First-principles data

Within rVV10, a neutral S-on-Se antisite (next to 3 Pt) in Sn3PtS6Se2 (P3m1) (36-atom cell, from the pure elements) is found to have a defect formation energy of -0.18 eV.
Within DFT (r2SCAN), a neutral selenium antisite on the tantalum site in TaSe4 (No. 15) (30-atom supercell, Se-rich conditions) is found to have a defect formation energy of 2.55 eV.
Within DFT (LDA), a neutral Sn vacancy (site 3 of 6) in Sn2GeSi (Pm) (24-atom cell, from the pure elements) (remark: doubtful: it includes the strain energy of another functional's geometry) is found to have a defect formation energy of 2.25 eV.
Within DFT (r2SCAN), a neutral phosphorus antisite on the aluminum site (next to 1 As and 3 P) in Ga3Al3P4As2 (No. 8) (relative to the pure elements, supercell of 36 atoms) is found to have a defect formation energy of 3.34 eV.
A neutral F vacancy in RbFeGaF6 (P312) (27-atom cell, from the pure elements) was studied in DFT (r2SCAN), where its defect formation energy equals 5.22 eV.
A neutral gallium antisite on the aluminum site in GaAlS2Se (No. 8) (relative to the pure elements, supercell of 30 atoms) was studied in TM (remark: doubtful: it includes the strain energy of another functional's geometry), where its defect formation energy equals 0.79 eV.
Within hybrid DFT (HSE06), the neutral manganese vacancy (site 2 of 2) in Mn4AuC2As (No. 187) (relative to the pure elements, supercell of 32 atoms) (remark: doubtful: it includes the strain energy of another functional's geometry) is found to have a defect formation energy of 1.99 eV.
Within DFT (r2SCAN), a neutral Sn vacancy in La3SnSb2 (Immm) (30-atom cell, from the pure elements) is found to have a defect formation energy of 1.00 eV.
Within SG4, a neutral Au-on-Sc antisite in ScPtAu (I4mm) (27-atom cell, from the pure elements) is found to have a defect formation energy of 2.62 eV.
The neutral silicon vacancy (site 1 of 9) in Sn2Si9C (No. 156) (relative to the pure elements, supercell of 36 atoms) was studied in OFR2 (remark: doubtful: it includes the strain energy of another functional's geometry), where its defect formation energy equals 1.10 eV.
A neutral antimony antisite on the bromine site (site 2 of 3) in Sr4SbBr5 (No. 12) (relative to the pure elements, supercell of 30 atoms) was studied in MACE-MPA-0 (machine-learned potential), where its defect formation energy equals 3.59 eV.
Neutral copper at an interstitial site in NaAgV2O4F4 (No. 13) (relative to the pure elements, supercell of 48 atoms) was studied in hybrid DFT (HSE06) (remark: doubtful: it includes the strain energy of another functional's geometry), where its defect formation energy equals 1.23 eV.
Within SevenNet-0 (machine-learned potential), a neutral arsenic antisite on the gallium site (site 4 of 4) in Ga8PAs7 (No. 35) (relative to the pure elements, supercell of 32 atoms) is found to have a defect formation energy of 1.25 eV.
Within PET-OMat-S (machine-learned potential), the neutral selenium vacancy (site 4 of 8) in Cu4Ga3AlSe8 (No. 1) (relative to the pure elements, supercell of 32 atoms) is found to have a defect formation energy of 2.71 eV.
Within DFT (r2SCAN), a neutral germanium antisite on the copper site (4-fold site) in La2Cu3PtGe4 (No. 115) (relative to the pure elements, supercell of 30 atoms) is found to have a defect formation energy of 0.38 eV.
Neutral oxygen at an interstitial site in In4Ga4Se7Te (No. 6) (relative to the pure elements, supercell of 32 atoms) was studied in MACE-MPA-0+D3(BJ) (machine-learned potential), where its defect formation energy equals -2.35 eV.
Within DFT (PBEsol), a neutral Hg vacancy (site 1 of 4) in Hg8STe7 (Fmm2) (32-atom cell, from the pure elements) is found to have a defect formation energy of 1.35 eV.
Within r2SCAN+D3(BJ)-ATM, the neutral silicon vacancy in AuSiAs (No. 1) (relative to the pure elements, supercell of 36 atoms) is found to have a defect formation energy of 2.96 eV.
Within TM, a neutral Nb vacancy in Zr3Nb2Sn3 (P63/mcm) (32-atom cell, from the pure elements) (remark: doubtful: it includes the strain energy of another functional's geometry) is found to have a defect formation energy of 2.07 eV.
Within DFT (r2SCAN), a neutral K-on-Na antisite in KNaMg2P2 (P4mm) (24-atom cell, from the pure elements) is found to have a defect formation energy of -0.19 eV.
Within DFT (PBEsol), the neutral selenium self-interstitial in LiH3Se2O6 (No. 1) (relative to the pure elements, supercell of 72 atoms) (remark: doubtful: it relaxed to a cell whose proportions differ from the given one's by over 8%) is found to have a defect formation energy of 2.48 eV.
A neutral C vacancy in Sc2C (R-3m) (36-atom cell, Sc-rich) was studied in SevenNet-l3i5 (machine-learned potential), where its defect formation energy equals -0.56 eV.
Within hybrid DFT (HSE06), the neutral fluorine vacancy (site 2 of 2) in CsPd2F5 (No. 15) (relative to the pure elements, supercell of 32 atoms) (remark: doubtful: it includes the strain energy of another functional's geometry) is found to have a defect formation energy of -0.50 eV.
Within DFT (PBEsol), a neutral indium antisite on the titanium site (13-fold site) in Ti9In3O2 (No. 164) (relative to the pure elements, supercell of 28 atoms) is found to have a defect formation energy of 1.29 eV.
A neutral Ga vacancy (4-fold site) in YZn2Ga2 (P4/nmm) (30-atom cell, from the pure elements) was studied in GAM (remark: doubtful: it includes the strain energy of another functional's geometry), where its defect formation energy equals 1.24 eV.
Within DFT (PBEsol), the neutral silicon vacancy (next to 2 Co, 2 Fe and 1 Si) in Y2FeCo3Si4 (No. 115) (relative to the pure elements, supercell of 40 atoms) is found to have a defect formation energy of 4.24 eV.
A neutral Pd vacancy in Mg2PdZn5 (I4/mmm) (32-atom cell, from the pure elements) was studied in MACE-MPA-0 (machine-learned potential), where its defect formation energy equals 1.73 eV.
Within DFT (r2SCAN), the neutral nickel vacancy (12-fold site) in ZrNi12 (No. 139) (26-atom supercell, Zr-rich conditions) is found to have a defect formation energy of 1.24 eV.
Within PET-OMat-S+D3(BJ) (machine-learned potential), a neutral Mg vacancy (site 1 of 2) in Mg4CdZnO6 (C2/m) (24-atom cell, from the pure elements) is found to have a defect formation energy of 8.11 eV.
A neutral tin antisite on the silver site in Au2AgIn2Sn (No. 115) (relative to the pure elements, supercell of 24 atoms) was studied in r2SCAN+SOC (remark: doubtful), where its defect formation energy equals -0.56 eV.
A neutral arsenic antisite on the manganese site in ZnMnAsO (No. 129) (relative to the pure elements, supercell of 32 atoms) was studied in WC (remark: doubtful: it includes the strain energy of another functional's geometry), where its defect formation energy equals 2.28 eV.
Within optB88-vdW, a neutral H interstitial in La2CoPtO6 (P21/c) (40-atom cell, from the pure elements) (remark: doubtful: it includes the strain energy of another functional's geometry) is found to have a defect formation energy of 0.78 eV.